crystal & symmetry & functional & result \\
\hline
Ca2GdO3 & P-3m1 & DFT (r2SCAN) & largest magnetic moment from the spin density integrated over an atomic sphere 6.96 μB \\
La$_{2}$CrC$_{2}$ & C2/m & DFT (r2SCAN) & largest magnetic moment from the spin density integrated over an atomic sphere 0.61 μB \\
BiCrSbO$_{6}$ & P4$_{2}$nm & r2SCAN+U & largest magnetic moment from the spin density integrated over an atomic sphere 2.38 μB; E(best non-AM order) − E(best AM order) -59 meV per magnetic atom \\
Hf$_{2}$Co$_{3}$Ni$_{4}$ & Fmmm & DFT (r2SCAN) & largest magnetic moment from the spin density integrated over an atomic sphere 1.66 μB \\